Calculated properties

## Ti₃RuAl₃Sn₂ in #189
MACE-MPA-0 (machine-learned potential) results
elastic stiffness coefficient c44: 57.84 GPa
VRH Poisson's ratio: 0.333
longitudinal sound speed in the polycrystalline material: 5.120 km/s
speed of sound (shear waves, polycrystal): 2.563 km/s
θ_D from the mean sound velocity: 327.8 K

## TiGe2O6 in P-31m
SevenNet-0 (machine-learned potential) results
elastic stiffness coefficient c44: 125.2 GPa
VRH Poisson's ratio: 0.268
longitudinal sound speed in the polycrystalline material: 8.031 km/s
speed of sound (shear waves, polycrystal): 4.519 km/s
θ_D from the mean sound velocity: 696.7 K

## strontium thioaluminate in #97
PET-MAD-S 1.6 (machine-learned potential) results
elastic stiffness coefficient c44: 26.50 GPa
VRH Poisson's ratio: 0.237
longitudinal sound speed in the polycrystalline material: 5.256 km/s
speed of sound (shear waves, polycrystal): 3.084 km/s
θ_D from the mean sound velocity: 354.8 K

## Ta₂NbV₃C₃ in #156
DFT (PBEsol) results
elastic stiffness coefficient c44: 69.19 GPa
VRH Poisson's ratio: 0.314
longitudinal sound speed in the polycrystalline material: 6.252 km/s
speed of sound (shear waves, polycrystal): 3.256 km/s
θ_D from the mean sound velocity: 471.3 K

## B₂Al₅As₄Sb₃ in #160
DFT (PBEsol) results
elastic stiffness coefficient c44: 34.71 GPa
VRH Poisson's ratio: 0.279
empirical Vickers hardness estimate: 5.428 GPa
longitudinal sound speed in the polycrystalline material: 5.206 km/s
speed of sound (shear waves, polycrystal): 2.881 km/s
θ_D from the mean sound velocity: 338.5 K

## BaAs in #187
DFT (LDA) results
elastic stiffness coefficient c44: 18.55 GPa
VRH Poisson's ratio: 0.304
longitudinal sound speed in the polycrystalline material: 3.454 km/s
speed of sound (shear waves, polycrystal): 1.833 km/s
θ_D from the mean sound velocity: 188.1 K

## Sc₂NS in #166
SevenNet-l3i5 (machine-learned potential) results
elastic stiffness coefficient c44: 88.78 GPa
VRH Poisson's ratio: 0.232
longitudinal sound speed in the polycrystalline material: 7.618 km/s
speed of sound (shear waves, polycrystal): 4.498 km/s
θ_D from the mean sound velocity: 610.7 K

## Rb2AuF in R-3m
SevenNet-0+D3(BJ) (machine-learned potential) results
elastic stiffness coefficient c44: 14.43 GPa
VRH Poisson's ratio: 0.315
longitudinal sound speed in the polycrystalline material: 2.622 km/s
speed of sound (shear waves, polycrystal): 1.363 km/s
θ_D from the mean sound velocity: 143.6 K

## NaBaSF in #129
PET-MAD-S 1.6 (machine-learned potential) results
elastic stiffness coefficient c44: 23.28 GPa
VRH Poisson's ratio: 0.268
longitudinal sound speed in the polycrystalline material: 4.336 km/s
speed of sound (shear waves, polycrystal): 2.441 km/s
θ_D from the mean sound velocity: 285.9 K

## Ag2ZnSiSe4 in I-4
PET-OMAD-S (machine-learned potential) results
elastic stiffness coefficient c44: 20.93 GPa
VRH Poisson's ratio: 0.370
longitudinal sound speed in the polycrystalline material: 3.865 km/s
speed of sound (shear waves, polycrystal): 1.756 km/s
θ_D from the mean sound velocity: 205.8 K

## In₃BO₃ in #176
DFT (PBEsol) results
elastic stiffness coefficient c44: 10.96 GPa
VRH Poisson's ratio: 0.122
longitudinal sound speed in the polycrystalline material: 1.942 km/s
speed of sound (shear waves, polycrystal): 1.274 km/s
θ_D from the mean sound velocity: 162.7 K

## AgZn2AlSe4 in I-42m
PET-OMAD-S (machine-learned potential) results
elastic stiffness coefficient c44: 32.46 GPa
VRH Poisson's ratio: 0.329
longitudinal sound speed in the polycrystalline material: 4.230 km/s
speed of sound (shear waves, polycrystal): 2.135 km/s
θ_D from the mean sound velocity: 249.8 K

## BSi₂As in #122
PET-OMAD-S (machine-learned potential) results
elastic stiffness coefficient c44: 95.24 GPa
VRH Poisson's ratio: 0.216
empirical Vickers hardness estimate: 11.20 GPa
longitudinal sound speed in the polycrystalline material: 7.478 km/s
speed of sound (shear waves, polycrystal): 4.500 km/s
θ_D from the mean sound velocity: 586.9 K

## Cd2SnSiSb4 in I-42m
MACE-MPA-0 (machine-learned potential) results
elastic stiffness coefficient c44: 15.06 GPa
VRH Poisson's ratio: 0.369
longitudinal sound speed in the polycrystalline material: 3.156 km/s
speed of sound (shear waves, polycrystal): 1.436 km/s
θ_D from the mean sound velocity: 148.9 K

## HfAgZn in P4/nmm
PET-MAD-S 1.6 (machine-learned potential) results
elastic stiffness coefficient c44: 63.53 GPa
VRH Poisson's ratio: 0.345
longitudinal sound speed in the polycrystalline material: 3.533 km/s
speed of sound (shear waves, polycrystal): 1.720 km/s
θ_D from the mean sound velocity: 220.5 K

## Ta2Pd in P4/nmm
EAM (force field) results
elastic stiffness coefficient c44: 82.37 GPa
VRH Poisson's ratio: 0.360
longitudinal sound speed in the polycrystalline material: 4.085 km/s
speed of sound (shear waves, polycrystal): 1.910 km/s
θ_D from the mean sound velocity: 246.9 K

## TiCoPtAl in I-4m2
PET-OMat-S (machine-learned potential) results
elastic stiffness coefficient c44: 86.51 GPa
VRH Poisson's ratio: 0.336
longitudinal sound speed in the polycrystalline material: 5.216 km/s
speed of sound (shear waves, polycrystal): 2.590 km/s
θ_D from the mean sound velocity: 360.3 K

## Cd2ZnSeTe2 in I-4m2
PET-MAD-S 1.6 (machine-learned potential) results
elastic stiffness coefficient c44: 25.37 GPa
VRH Poisson's ratio: 0.315
longitudinal sound speed in the polycrystalline material: 3.488 km/s
speed of sound (shear waves, polycrystal): 1.812 km/s
θ_D from the mean sound velocity: 192.7 K

## Hf2GaN in R-3m
PET-OMat-S (machine-learned potential) results
elastic stiffness coefficient c44: 74.22 GPa
VRH Poisson's ratio: 0.280
longitudinal sound speed in the polycrystalline material: 4.662 km/s
speed of sound (shear waves, polycrystal): 2.578 km/s
θ_D from the mean sound velocity: 342.3 K

## CuSc₂O in #160
SevenNet-l3i5 (machine-learned potential) results
remark: doubtful: it relaxed to a cell whose proportions differ from the given one's by over 8%
elastic stiffness coefficient c44: 58.68 GPa
VRH Poisson's ratio: 0.373
longitudinal sound speed in the polycrystalline material: 7.406 km/s
speed of sound (shear waves, polycrystal): 3.337 km/s
θ_D from the mean sound velocity: 447.0 K

## RbLaSSe in #160
PET-OMat-S (machine-learned potential) results
elastic stiffness coefficient c44: 18.26 GPa
VRH Poisson's ratio: 0.253
longitudinal sound speed in the polycrystalline material: 3.761 km/s
speed of sound (shear waves, polycrystal): 2.164 km/s
θ_D from the mean sound velocity: 223.3 K

## BaPt₃Ag₂ in #191
MACE-MPA-0 (machine-learned potential) results
elastic stiffness coefficient c44: 36.93 GPa
VRH Poisson's ratio: 0.317
longitudinal sound speed in the polycrystalline material: 3.565 km/s
speed of sound (shear waves, polycrystal): 1.847 km/s
θ_D from the mean sound velocity: 223.9 K

## Sc₃Ru₃BP₂ in #189
PET-OMat-S (machine-learned potential) results
elastic stiffness coefficient c44: 120.3 GPa
VRH Poisson's ratio: 0.236
longitudinal sound speed in the polycrystalline material: 6.989 km/s
speed of sound (shear waves, polycrystal): 4.110 km/s
θ_D from the mean sound velocity: 560.2 K

## Ag₂CuSnS₄ in #82
SevenNet-l3i5 (machine-learned potential) results
elastic stiffness coefficient c44: 17.19 GPa
VRH Poisson's ratio: 0.403
longitudinal sound speed in the polycrystalline material: 3.894 km/s
speed of sound (shear waves, polycrystal): 1.568 km/s
θ_D from the mean sound velocity: 185.8 K

## ScPdCuSn in #216
DFT (PBEsol) results
elastic stiffness coefficient c44: 67.46 GPa
VRH Poisson's ratio: 0.383

## BaZn₂Al₃ in #191
PET-OMAD-S (machine-learned potential) results
elastic stiffness coefficient c44: 42.41 GPa
VRH Poisson's ratio: 0.233
longitudinal sound speed in the polycrystalline material: 4.837 km/s
speed of sound (shear waves, polycrystal): 2.853 km/s
θ_D from the mean sound velocity: 345.4 K

## Cd₄S₂SeTe in #156
PET-OMat-S+D3(BJ) (machine-learned potential) results
elastic stiffness coefficient c44: 5.08 GPa
VRH Poisson's ratio: 0.410
longitudinal sound speed in the polycrystalline material: 3.431 km/s
speed of sound (shear waves, polycrystal): 1.338 km/s
θ_D from the mean sound velocity: 148.3 K

## L12 Cu₃Al in #221
DFT (r2SCAN) results
elastic stiffness coefficient c44: 100.4 GPa
VRH Poisson's ratio: 0.348

## RbIn₂TlSe₄ in #187
PET-MAD-S 1.6 (machine-learned potential) results
elastic stiffness coefficient c44: 20.89 GPa
VRH Poisson's ratio: 0.285
longitudinal sound speed in the polycrystalline material: 3.339 km/s
speed of sound (shear waves, polycrystal): 1.832 km/s
θ_D from the mean sound velocity: 200.3 K

## KCsLiVTe₄ in #82
DFT (PBEsol) results
elastic stiffness coefficient c44: -0.13 GPa

## CuAg₂SnSe₄ in #82
PET-OMat-S (machine-learned potential) results
elastic stiffness coefficient c44: 16.47 GPa
VRH Poisson's ratio: 0.385
longitudinal sound speed in the polycrystalline material: 3.460 km/s
speed of sound (shear waves, polycrystal): 1.496 km/s
θ_D from the mean sound velocity: 169.5 K

## LiLu₂NbO₆ in #146
MACE-MPA-0 (machine-learned potential) results
elastic stiffness coefficient c44: 55.99 GPa
VRH Poisson's ratio: 0.245
longitudinal sound speed in the polycrystalline material: 4.921 km/s
speed of sound (shear waves, polycrystal): 2.858 km/s
θ_D from the mean sound velocity: 401.3 K